First-principles data

Within LC-ωPBE-D3(BJ)/SMD//B3LYP-D4, hydrolysis of SiH(CH3)2-OSiH3 at the Si-O bond by H2O in water (cluster model of a silylated oxide or low-k film) (3 further explicit waters, in pure water, direct path with no adduct) (remark: this method missed its lab check) is found to have a free energy of activation ΔG_act (25 °C, max. rise from reactants or any prior minimum) of 118.5 kJ/mol and a lg(k/s⁻¹) per bond from Eyring theory in pure H2O at 25 °C of -8.0.
the Si–O bond-breaking reaction between the F⁻ ion and Si(OH)3-OH under aqueous conditions (no further explicit waters, etchant at 1 mol/L, associative path) was studied in LC-ωPBE-D3(BJ)/SMD//B3LYP-D4 (remark: this method missed its lab check; with so few waters the barrier may be far off), where its free energy of activation ΔG_act (25 °C, max. rise from reactants or any prior minimum) equals 65.3 kJ/mol and its common logarithm of the transition-state theory (TST) rate per bond per second in 1 molar etchant at 25 °C equals 1.3.
the reaction of aqueous NH2O⁻ with Si(OSiH3)2(SiH3)-H (a cluster model of the native oxide on silicon) that breaks the Si-H bond (3 further explicit waters, etchant at 1 mol/L, associative path) was studied in ωB97M-V/C-PCM//B3LYP-D4 (remark: this method missed its lab check), where its free energy of activation ΔG_act (25 °C, max. rise from reactants or any prior minimum) equals 52.4 kJ/mol and its common logarithm of the transition-state theory (TST) rate per bond per second in 1 molar etchant at 25 °C equals 3.6.
Within ωB97M-V/SMD//B3LYP-D4, the reaction of the F⁻ anion with Ge(OH)3–OGe(OH)3 (model compound for GeO2) that cleaves the Ge–O linkage in water (6 further explicit waters, etchant at 1 mol/L, an alternative to the lowest path found, associative path) (remark: this method missed its lab check) is found to have a free energy of activation ΔG_act (25 °C, max. rise from reactants or any prior minimum) of 63.8 kJ/mol.
the aqueous cleavage of the Si-O bond of Si(OH)3-OH by water (no further explicit waters, etchant at 1 mol/L, an alternative to the lowest path found, associative path) was studied in LC-ωPBE-D3(BJ)/SMD//B3LYP-D4 (remark: this method missed its lab check), where its free energy of activation ΔG_act (25 °C, max. rise from reactants or any prior minimum) equals 140.2 kJ/mol.
aqueous-phase rupture of the Ti–N linkage in Ti(OH)3-NH2, a molecular model of surface-oxidised titanium nitride, by H2O2 whose O–O bond stays unbroken (3 further explicit waters, etchant at 1 mol/L, a path on which the metal first binds the new group) was studied in LC-ωPBE-D3(BJ)/SMD//B3LYP-D4 (remark: this method missed its lab check; the metal has fewer neighbors than in many solids, so may react far more easily than its film; the metal may hold too few waters; ωB97M-V's barriers on metals are below measured ones), where its free energy of activation ΔG_act (25 °C, max. rise from reactants or any prior minimum) equals 45.2 kJ/mol and its common logarithm of the transition-state theory (TST) rate per bond per second in 1 molar etchant at 25 °C equals 4.9.
Within ωB97M-V/SMD//B3LYP-D4, OH⁻-induced rupture of the Si–F bond of Si(OH)3-F in aqueous media (6 further explicit waters, etchant at 1 mol/L, associative path) (remark: this method missed its lab check) is found to have a free energy of activation ΔG_act (25 °C, max. rise from reactants or any prior minimum) of 58.7 kJ/mol, a common logarithm of the transition-state theory (TST) rate per bond per second in 1 molar etchant at 25 °C of 2.5 and a per-bond log_10(k_TST/L mol⁻¹ s⁻¹) at 25 °C in the dilute limit of 8.2.
H2SO4-induced splitting of WO2(OH)-OWO2OH (WO3 model cluster) at its W–O bond under aqueous conditions (3 further explicit waters, etchant at 1 mol/L, its parts already together, a path on which the metal first binds the new group) was studied in ωB97M-V/C-PCM//B3LYP-D4 (remark: this method missed its lab check; the metal has fewer neighbors than in many solids, so may react far more easily than its film; the metal may hold too few waters; ωB97M-V's barriers on metals are below measured ones; forms with a further bridge, which can be much lower, were left out), where its free energy of activation ΔG_act (25 °C, max. rise from reactants or any prior minimum) equals 37.3 kJ/mol and its log10 of the per-bond transition state theory rate in s⁻¹ at 25 °C with 1 M preformed etchant complex equals 6.3.
Within ωB97M-V/SMD//B3LYP-D4, the Si-C bond-breaking step in wet etching of low-k SiCOH (modeled by the Si(OSiH3)2(OH)-CH3 cluster) by aqueous NH2O⁻ (3 further explicit waters, etchant at 1 mol/L, associative path) (remark: this method missed its lab check; B3LYP-D4 and ωB97M-V disagree, so the saddle may be misplaced) is found to have a free energy of activation ΔG_act (25 °C, max. rise from reactants or any prior minimum) of 146.6 kJ/mol, a common logarithm of the transition-state theory (TST) rate per bond per second in 1 molar etchant at 25 °C of -12.9 and a per-bond log_10(k_TST/L mol⁻¹ s⁻¹) at 25 °C in the dilute limit of -9.6.
Mo–N bond breaking by HF2⁻(aq) in the MoO2(OH)-NHMoO2OH cluster model of an oxidized Mo nitride surface (3 further explicit waters, etchant at 1 mol/L, a path on which the metal first binds the new group) was studied in r²SCAN-D4/SMD//B3LYP-D4 (remark: this method missed its lab check; another path, with a much lower barrier, may be taken instead; the metal has fewer neighbors than in many solids, so may react far more easily than its film; the metal may hold too few waters; ωB97M-V's barriers on metals are below measured ones; forms with a further bridge, which can be much lower, were left out), where its free energy of activation ΔG_act (25 °C, max. rise from reactants or any prior minimum) equals 23.7 kJ/mol and its common logarithm of the transition-state theory (TST) rate per bond per second in 1 molar etchant at 25 °C equals 8.6.
Within PBE0-D3(BJ)/SMD//B3LYP-D4, the aqueous In(OH)2(H2O)-AsH2 + OH⁻ reaction (In–As cleavage, InAs cluster model) (6 further explicit waters, etchant at 1 mol/L, an alternative to the lowest path found, hydrolysis) (remark: this method missed its lab check; the vibrations don't confirm a saddle; the metal has fewer neighbors than in many solids, so may react far more easily than its film; the metal may hold too few waters; ωB97M-V's barriers on metals are below measured ones) is found to have a free energy of activation ΔG_act (25 °C, max. rise from reactants or any prior minimum) of 120.9 kJ/mol.
Within DLPNO-CCSD(T)/CBS//B3LYP-D4 plus ωB97M-V/SMD solvation, the aqueous cleavage of the Si-Si bond of SiH2(OH)-SiH3 (a cluster model of silicon) by water (helped by NH3) (3 further explicit waters, etchant at 1 mol/L, associative path) (remark: this method missed its lab check) is found to have a free energy of activation ΔG_act (25 °C, max. rise from reactants or any prior minimum) of 63.8 kJ/mol and a common logarithm of the transition-state theory (TST) rate per bond per second in 1 molar etchant at 25 °C of 1.6.
Within r²SCAN-D4/SMD//B3LYP-D4, Si-H bond oxidation of SiH3-H by H2O2 together with F⁻ in water (3 further explicit waters, etchant at 1 mol/L, its parts already together, an alternative to the lowest path found, multistep oxidation) (remark: this method missed its lab check) is found to have a free energy of activation ΔG_act (25 °C, max. rise from reactants or any prior minimum) of 82.2 kJ/mol.
Within LC-ωPBE-D3(BJ)/SMD//B3LYP-D4, the cleavage of the Si–H bond in Si(SiH3)2F-H (Si cluster model) by aqueous NH2O⁻ (3 further explicit waters, etchant at 1 mol/L, associative path) (remark: this method missed its lab check) is found to have an overall free-energy barrier ΔG‡ (25 °C, largest climb from the reactants or any earlier minimum, even an off-pathway one) of 80.4 kJ/mol and a common logarithm of the transition-state theory (TST) rate per bond per second in 1 molar etchant at 25 °C of -1.3.
Within ωB97M-V/SMD//B3LYP-D4, aqueous-phase HF attack cleaving the B–O linkage of a B(OH)2-OSi(OH)3 cluster representing borosilicate glass (2 further explicit waters, etchant at 1 mol/L, associative path) (remark: this method missed its lab check) is found to have a free energy of activation ΔG_act (25 °C, max. rise from reactants or any prior minimum) of 57.7 kJ/mol, a common logarithm of the transition-state theory (TST) rate per bond per second in 1 molar etchant at 25 °C of 2.7 and a per-bond log_10(k_TST/L mol⁻¹ s⁻¹) at 25 °C in the dilute limit of 2.7.
the aqueous cleavage of the Ge-O bond of GeH(GeH3)2-OH (a cluster model of germanium) by water (3 further explicit waters, in pure water, associative path) was studied in LC-ωPBE-D3(BJ)/SMD//B3LYP-D4 (remark: this method missed its lab check), where its free energy of activation ΔG_act (25 °C, max. rise from reactants or any prior minimum) equals 100.9 kJ/mol and its lg(k/s⁻¹) per bond from Eyring theory in pure H2O at 25 °C equals -4.9.
Within ωB97M-V/C-PCM//B3LYP-D4, aqueous-phase Ge–O bond scission by HF + H3O⁺ in the GeO model cluster Ge(OH)-OGeOH (3 further explicit waters, etchant at 1 mol/L, its parts already together, associative path) (remark: this method missed its lab check) is found to have a free energy of activation ΔG_act (25 °C, max. rise from reactants or any prior minimum) of 24.2 kJ/mol and a log10 of the per-bond transition state theory rate in s⁻¹ at 25 °C with 1 M preformed etchant complex of 8.6.
Within ωB97M-V/SMD//B3LYP-D4, the aqueous cleavage of the Si-N bond of SiF3-NHSiF3 (a cluster model of silicon nitride) by HF2⁻ (3 further explicit waters, etchant at 1 mol/L, an alternative to the lowest path found, associative path) (remark: this method missed its lab check; ωB97M-V's Si-N barriers are far below those from measured etch rates) is found to have a free energy of activation ΔG_act (25 °C, max. rise from reactants or any prior minimum) of 35.6 kJ/mol.
the aqueous cleavage of the Zn-O bond of Zn(OH)(H2O)2-OZn(OH)(H2O)2 (a cluster model of an oxide of In, Ga, Zn or Sn, such as IGZO or ITO) by Cl⁻ (3 further explicit waters, etchant at 1 mol/L, a path on which the metal first binds the new group) was studied in ωB97M-V/C-PCM//B3LYP-D4 (remark: this method missed its lab check; the metal has fewer neighbors than in many solids, so may react far more easily than its film; the metal may hold too few waters; ωB97M-V's barriers on metals are below measured ones; forms with a further bridge, which can be much lower, were left out), where its free energy of activation ΔG_act (25 °C, max. rise from reactants or any prior minimum) equals 41.1 kJ/mol and its common logarithm of the transition-state theory (TST) rate per bond per second in 1 molar etchant at 25 °C equals 5.6.
the aqueous etch step in which H2O cleaves the Ge-Ge bond of Ge(GeH3)3-GeH3 (cluster model of Ge) with assistance from H3PO4 (3 further explicit waters, etchant at 1 mol/L, direct path with no adduct) was studied in ωB97M-V/SMD//B3LYP-D4 (remark: this method missed its lab check; ωB97M-V's barriers for Ge and SiGe are far above those from measured etch rates), where its free energy of activation ΔG_act (25 °C, max. rise from reactants or any prior minimum) equals 176.7 kJ/mol, its common logarithm of the transition-state theory (TST) rate per bond per second in 1 molar etchant at 25 °C equals -18.2 and its per-bond log_10(k_TST/L mol⁻¹ s⁻¹) at 25 °C in the dilute limit equals -18.2.
Within ωB97M-V/C-PCM//B3LYP-D4, the aqueous cleavage of the Si-N bond of Si(OSi(OH)3)(OH)2-NHSiH3 (a cluster model of nitride with silica on it) by OH⁻ with N(CH3)4⁺ (3 further explicit waters, etchant at 1 mol/L, its parts already together, associative path) (remark: this method missed its lab check; ωB97M-V's Si-N barriers are far below those from measured etch rates) is found to have a free energy of activation ΔG_act (25 °C, max. rise from reactants or any prior minimum) of 54.5 kJ/mol and a log10 of the per-bond transition state theory rate in s⁻¹ at 25 °C with 1 M preformed etchant complex of 3.3.
the aqueous cleavage of the Si-Si bond of SiF3-Si(SiH3)(GeH3)2 (a cluster model of SiGe) by F⁻ (3 further explicit waters, etchant at 1 mol/L, associative path) was studied in LC-ωPBE-D3(BJ)/SMD//B3LYP-D4 (remark: this method missed its lab check), where its free energy of activation ΔG_act (25 °C, max. rise from reactants or any prior minimum) equals 68.2 kJ/mol and its common logarithm of the transition-state theory (TST) rate per bond per second in 1 molar etchant at 25 °C equals 0.8.
H3PO4-induced splitting of Ge(OH)3-OGe(OH)3 (GeO2 model cluster) at its Ge–O bond under aqueous conditions (2 further explicit waters, etchant at 1 mol/L, associative path) was studied in PBE0-D3(BJ)/SMD//B3LYP-D4 (remark: this method missed its lab check), where its free energy of activation ΔG_act (25 °C, max. rise from reactants or any prior minimum) equals 34.3 kJ/mol and its common logarithm of the transition-state theory (TST) rate per bond per second in 1 molar etchant at 25 °C equals 6.8.
Within PBE0-D3(BJ)/SMD//B3LYP-D4, the aqueous cleavage of the Si-C bond of Si(OH)-CH2 at a corner of the cage Si4(CH2)6, whose other corners bear H (a cluster model of SiC) by acid hydrolysis with H3O⁺ (3 further explicit waters, etchant at 1 mol/L, dissociative path) (remark: this method missed its lab check; probably too high, as the hydronium must stay beside the bond) is found to have a free energy of activation ΔG_act (25 °C, max. rise from reactants or any prior minimum) of 150.7 kJ/mol and a common logarithm of the transition-state theory (TST) rate per bond per second in 1 molar etchant at 25 °C of -13.6.
Within LC-ωPBE-D3(BJ)/SMD//B3LYP-D4, the cleavage of the Si–Si bond in the Si cluster model SiH(SiH3)2-SiH3 by aqueous HF2⁻ (4 further explicit waters, etchant at 1 mol/L, an alternative to the lowest path found, associative path) (remark: this method missed its lab check; rough, as a constrained structure stands in for a saddle) is found to have a free energy of activation ΔG_act (25 °C, max. rise from reactants or any prior minimum) of 141.6 kJ/mol.
the Si–N bond-breaking reaction between HF and Si(OH)3-NH2 (silicon nitride in the cluster approximation) under aqueous conditions (4 further explicit waters, etchant at 1 mol/L, associative path) was studied in r²SCAN-D4/SMD//B3LYP-D4 (remark: this method missed its lab check; ωB97M-V's Si-N barriers are far below those from measured etch rates), where its free energy of activation ΔG_act (25 °C, max. rise from reactants or any prior minimum) equals 15.8 kJ/mol and its common logarithm of the transition-state theory (TST) rate per bond per second in 1 molar etchant at 25 °C equals 10.0.
Within ωB97M-V/C-PCM//B3LYP-D4, aqueous Hf–N bond scission via acid hydrolysis with H3O⁺ in a HfF3-NH2 cluster representing the oxidized surface of hafnium nitride (3 further explicit waters, etchant at 1 mol/L, hydrolysis) (remark: this method missed its lab check; the metal has fewer neighbors than in many solids, so may react far more easily than its film; the metal may hold too few waters; ωB97M-V's barriers on metals are below measured ones) is found to have a free energy of activation ΔG_act (25 °C, max. rise from reactants or any prior minimum) of 37.6 kJ/mol and a common logarithm of the transition-state theory (TST) rate per bond per second in 1 molar etchant at 25 °C of 6.2.
aqueous-phase Si–Ge bond scission by HF + H3O⁺ in the SiGe model cluster Si(GeH3)2(OH)-GeH3 (3 further explicit waters, etchant at 1 mol/L, its parts already together, an alternative to the lowest path found, associative path) was studied in r²SCAN-D4/SMD//B3LYP-D4 (remark: this method missed its lab check; ωB97M-V's barriers for Ge and SiGe are far above those from measured etch rates), where its free energy of activation ΔG_act (25 °C, max. rise from reactants or any prior minimum) equals 106.1 kJ/mol.
the aqueous cleavage of the Si-O bond of Si(OH)2-O in the ring Si(OH)2O(SiH2O) (a cluster model of strained SiO2) by HO2⁻ (keeping its O-O bond) (3 further explicit waters, etchant at 1 mol/L, associative path) was studied in PBE0-D3(BJ)/SMD//B3LYP-D4 (remark: this method missed its lab check; another of the molecules may react from a side branch more easily), where its free energy of activation ΔG_act (25 °C, max. rise from reactants or any prior minimum) equals 37.8 kJ/mol and its common logarithm of the transition-state theory (TST) rate per bond per second in 1 molar etchant at 25 °C equals 6.2.
the aqueous cleavage of the Si-N bond of Si(NHSiH3)2F-NHSiH3 (a cluster model of silicon nitride) by acetic acid (3 further explicit waters, etchant at 1 mol/L, an alternative to the lowest path found, associative path) was studied in ωB97M-V/C-PCM//B3LYP-D4 (remark: this method missed its lab check; ωB97M-V's Si-N barriers are far below those from measured etch rates), where its free energy of activation ΔG_act (25 °C, max. rise from reactants or any prior minimum) equals 66.2 kJ/mol.
the aqueous TiF3-OTi(OH)3 + HF2⁻ reaction (Ti–O cleavage, TiO2 cluster model) (3 further explicit waters, etchant at 1 mol/L, an alternative to the lowest path found, a path on which the metal first binds the new group) was studied in r²SCAN-D4/SMD//B3LYP-D4 (remark: this method missed its lab check; the metal has fewer neighbors than in many solids, so may react far more easily than its film; the metal may hold too few waters; ωB97M-V's barriers on metals are below measured ones; forms with a further bridge, which can be much lower, were left out), where its free energy of activation ΔG_act (25 °C, max. rise from reactants or any prior minimum) equals 75.2 kJ/mol.
the aqueous oxidation of the Si-Si bond of SiH(NH2)2-SiH3 (a cluster model of silicon-rich nitride) by HO2⁻ (3 further explicit waters, etchant at 1 mol/L, multistep oxidation) was studied in DLPNO-CCSD(T)/CBS//B3LYP-D4 plus ωB97M-V/SMD solvation (remark: this method missed its lab check; probably overstates the barrier, as another protonated group would leave first), where its overall free-energy barrier ΔG‡ (25 °C, largest climb from the reactants or any earlier minimum, even an off-pathway one) equals 31.3 kJ/mol and its common logarithm of the transition-state theory (TST) rate per bond per second in 1 molar etchant at 25 °C equals 7.3.